Calculations on the gas-phase dissociation SiCl3(OMe) → SiCl2(OMe) + Cl with CCSD(T)//ωB97X-D3(BJ) (remark: not checked against measurements) yield a bond dissociation energy (BDE) at 0 K of 4.84 eV.
Calculations on an In atom (with a share of the trapped electrons; neighbours O at 2.16, 2.19, 2.30, 2.56 and 2.57 Å; nearest metal Zn at 2.77 Å; 2.01 Å from the defect) at an O vacancy (charge 0; the missing O was bonded to 2 In and 2 Zn; nearest metals Zn at 1.7 Å, In at 2.0 Å, In at 2.1 Å, Zn at 2.4 Å and In at 3.2 Å) in amorphous InGaZnO_x (In/Ga/Zn molar ratio 1/1/2) with r²SCAN (remark: such values missed their lab check, which had only other elements; a learned potential made the glass) yield a ¹¹⁵In NMR quadrupolar coupling parameter C_Q of -296 MHz and an asymmetry parameter of the nuclear quadrupole interaction of 0.57.
Calculations on interstitial Co (Coᵢ) diffusion in hafnium zirconate (HfZrO₄) (space group Pc, monoclinic) (an ordered alloy, path: the lowest for long-range travel along one line, charge 0) with r²SCAN (remark: a rival form or path lies close; the supercell may bias an open shell's anisotropy; not checked against measurements) yield a strain derivative of the migration barrier for biaxial strain in the (001) plane (tensile positive) of -109 meV/% and a change in migration barrier per unit tensile strain, uniaxial stress along [100] of -45 meV/%.
Calculations on CoCl2 adsorbed on Co/Si-terminated CoSi(100) with optB88-vdW//rev-vdW-DF2 (remark: the same calculation in rev-vdW-DF2 missed its lab check on binding energies) yield a Gibbs free energy change on adsorption (harmonic) at 200 °C and 10 Pa of -2.46 eV, a Gibbs free energy change on adsorption (harmonic) at 300 °C and 10 Pa of -2.18 eV and a Gibbs free energy change on adsorption (harmonic) at 400 °C and 10 Pa of -1.90 eV.
With RPBE ΔSCF on r²SCAN+rVV10 geometries, we obtain for a Si atom (in SiH; bonded to H, and to 3 Ir of the surface) of reacted SiH2 (split into SiH (on Ir) and H (on Ir)) on bare Ir(111) surface (0.98 nm⁻² coverage) (remark: not checked against measurements; other products may be lower) an E_B(Si 2p3/2) + Φ(adsorbate-free surface) − E_B(Si 2p3/2 of Si bonded to 2 H in gas-phase SiH₂) of -3.42 eV.
Calculations on Y on Ga's site in ZnInGaO4 (space group R3m) (ordered model, neutral, 1e20 defects/cm³, averaged over directions) with PBEsol (partly with r²SCAN force constants) + T-matrix and Boltzmann transport (remark: the same calculation in r2SCAN missed its lab check; the real, disordered material conducts heat much less well) yield a phonon thermal conductivity at room temperature with mean free paths limited to 20 nm by boundary scattering of 5.01 W m⁻¹ K⁻¹, a phonon thermal conductivity at room temperature with mean free paths limited to 100 nm by boundary scattering of 8.69 W m⁻¹ K⁻¹ and a phonon thermal conductivity at room temperature with mean free paths limited to 1000 nm by boundary scattering of 14.8 W m⁻¹ K⁻¹.
Calculations on gaseous IrH2(acac)(cod) (acac: acetylacetonate, cod: 1,5-cyclooctadiene) with ωB97X-D3(BJ) yield a permanent electric dipole moment (μ) of 2.18 D.
With PBE0-D3(BJ)//ωB97X-D3(BJ), we obtain for the gas-phase dissociative ionization e⁻ + Mo(CO)5 → Mo(CO)4 + CO⁺ + 2 e⁻ (remark: not checked against measurements) a thermochemical reaction threshold ΔE(0 K) of 15.67 eV.
With a collision-limit estimate on ωB97M-V//PBE0-D3(BJ), we obtain for the gas-phase reaction Ru(dmbd)(CO)3 → Ru(CO)3 + dmbd (dmbd: 2,3-dimethylbutadiene) (remark: not checked against measurements) an upper-limit estimate of log10(k_∞ / s⁻¹) at T = 200 °C of -10.4, an upper-limit estimate of log10(k_∞ / s⁻¹) at T = 300 °C of -5.0 and an upper-limit estimate of log10(k_∞ / s⁻¹) at T = 400 °C of -1.3.
Calculations on C₂H₂(a) → CHC(a) + H(a) on the Si-terminated (112) face of the tetragonal polymorph of WSi₂ with harmonic transition-state theory on RPBE//rev-vdW-DF2 yield a log10 of the forward rate constant in s⁻¹ at 200 °C of 4.9, a log10 of the forward rate constant in s⁻¹ at 300 °C of 6.4, a log10 of the forward rate constant in s⁻¹ at 400 °C of 7.4, a log10 of the reverse rate coefficient in s⁻¹ per surface site at 300 °C, for unit coverages of the reacting species of 2.1 and a log10 of the reaction probability per gas-surface collision at 300 °C of 0.0.
Calculations on Cl substituting for Co at the coincidence interface of B20 CoSi(001) with O-terminated α-quartz SiO2(0001) (one solute atom per 1.54 nm², matched at 8:7 surface cells, rotated by 0°, SiO2 strained by 2.9% and 1.8%) with RPBE (remark: the same calculation in r2SCAN missed its lab check; an idealized interface, with no sites tried inside the SiO2; the partner has distorted; the host has moments that may be an artifact; the interface was relaxed in a higher electronic state; the fracture surfaces are metastable; the conductor would break within itself first; the bare oxygen-rich face may have a lower form) yield a solute-induced change in the work of separation per solute atom in the Rice-Wang model, solute on the CoSi side after fracture (negative = embrittling) of -1.31 eV.
Calculations on the reaction MoH2Cp2* → MoHCp2* + H* on Mo/N-terminated β-Mo2N(001) with harmonic transition-state theory on rev-vdW-DF2 (remark: this method missed its lab check on barriers; it probably has a faster way to split) yield a log10 of the forward rate constant in s⁻¹ at 200 °C of 9.0, a log10 of the forward rate constant in s⁻¹ at 300 °C of 9.7, a log10 of the forward rate constant in s⁻¹ at 400 °C of 10.3, a log10 of the reverse rate coefficient in s⁻¹ per surface site at 300 °C, for unit coverages of the reacting species of 10.5 and a log10 of the reaction probability per gas-surface collision at 300 °C of 0.0.